According to LDA, a neutral Zn-on-Br antisite in a sheet of ZnBr2 (36-atom cell) has a total spin magnetic moment of the cell of 1 μ_B and a maximum local spin moment of 0.309 μ_B.
According to BEEF-vdW, Mg5AgZn2 in Fmmm has a density of states N(E) averaged over approximately E$_F$ ± 0.4 eV of 0.342 states/eV per atom.
At the PBEsol level, the (100) facet of Mo$_3$Al$_8$ in C2/m, #12 (13.5 Å thick film) shows an E$_{surf}$ of 2.46 J m⁻².
According to r²SCAN, the (001) facet of Rb$_2$PdH$_2$ in I4/mmm, #139 (19.0 Å thick film) has an E$_{surf}$ of 0.11 J m⁻².
According to HSE06, the (010) facet of Ga$_2$AlAsSe$_3$ in Cm, #8 (7.7 Å thick film) (remark: doubtful: the cells may differ in a second way, such as a distortion that only some of them made, so their differences needn't come from the stated change) has an E$_{surf}$ of 0.37 J m⁻².
At the optPBE-vdW level, a neutral Cu-site vacancy in NbPtCu in P-6m2, #187 (36-site supercell, all Δμ = 0 relative to the elemental phases) (remark: doubtful: it includes the strain energy of another functional's geometry) shows a defect formation energy of 0.97 eV.
According to HSE06, PbCdSn2Te3Se in Pmmm (remark: doubtful: it includes the strain energy of another functional's geometry) has a formation energy of -0.37 eV/atom.
At the PBEsol level, the (11-20) facet of K$_2$PbSnAs$_2$ in P3m1, #156 (4.2 Å thick film) shows an E$_{surf}$ of 0.37 J m⁻².
According to r²SCAN, Mo$_2$Ir$_3$Rh$_3$ in P-6m2, #187 has a cell parameter a of 5.481 Å and a cell parameter along the c axis of 4.365 Å.
According to PET-MAD-S 1.6+D3(BJ) (machine-learned potential), Mg$_2$NbAs$_3$ in Cmc2$_1$, #36 has a formation energy of -0.45 eV/atom.
At the HSE06 level, Sb substituting for Te (5-fold site) in FeCr2Te4 in C2/m (1 in 16) (remark: doubtful: it includes the strain energy of another functional's geometry) shows a substitution energy E$_{sub}$ of 0.97 eV.
According to PBEsol, the (110) facet of Mn$_2$FePtNi$_2$ in P4mm, #99 (7.7 Å thick film) has an E$_{surf}$ of 2.24 J m⁻².
At the HSE06 level, Si substituting for In in CuHg2InS4 in Pmn21 (1 in 4) (remark: doubtful: it includes the strain energy of another functional's geometry) shows a substitution energy E$_{sub}$ of 1.30 eV.
At the r²SCAN level, YbNi2Sn in Pm-3m shows a density of 10.08 g cm⁻³, a mean distance to the closest neighbouring atom of 2.665 Å and an average nearest-neighbor distance around Sn (CN = 8) of 2.670 Å.
According to HSE06, a neutral Pt-site vacancy in Ti$_3$PtC$_2$ in P6$_3$/mmc, #194 (supercell of 48 atoms) has a density of states N(E) averaged over approximately E$_F$ ± 0.4 eV of 0.426 states/eV per atom.
According to HSE06, Ta$_3$WC$_3$ in R3m, #160 has a density of states N(E) averaged over approximately E$_F$ ± 0.4 eV of 0.347 states/eV per atom.
According to r²SCAN, the (110) facet of CrRu$_5$Al$_4$ in P4/mmm, #123 (4.2 Å thick film) (remark: doubtful) has an E$_{surf}$ of 2.51 J m⁻².
At the r²SCAN level, the (11-20) facet of In$_2$PAs in P-6m2, #187 (5.8 Å thick film) shows an E$_{surf}$ of 0.56 J m⁻².
At the r²SCAN+SOC level, a neutral Au vacancy in Au2Cu2Sn in P4/mbm (30-atom cell, from the pure elements) (remark: doubtful: it includes the strain energy of another functional's geometry) shows a defect formation energy of 0.71 eV.
At the PBEsol level, a thin (110)-oriented layer of ScAu (approx. thickness 14 Å, Mn instead of the outermost Sc) shows a density of states N(E) averaged over approximately E$_F$ ± 0.2 eV of 0.696 states/eV per atom, a spin polarization near E$_F$ of -14.56 % and a maximum local spin moment of 4.229 μ_B.
According to HSE06, Au2Cu in P-62m has a density of states N(E) averaged over approximately E$_F$ ± 0.4 eV of 0.239 states/eV per atom.
At the PET-OMAD-S (machine-learned potential) level, Ga replacing Sn in PtAu$_2$Sn$_3$ in R-3c, #167 (1 in every 12 substituted) shows a substitution energy E$_{sub}$ of 0.12 eV.
According to PET-OMat-S (machine-learned potential), the (110) facet of YScZnIn in F-43m, #216 (10.0 Å thick film) has an E$_{surf}$ of 0.98 J m⁻².
According to r²SCAN, the (10-10) facet of ScNb$_2$B$_6$ in P6/mmm, #191 (4.6 Å thick film) has an E$_{surf}$ of 3.82 J m⁻².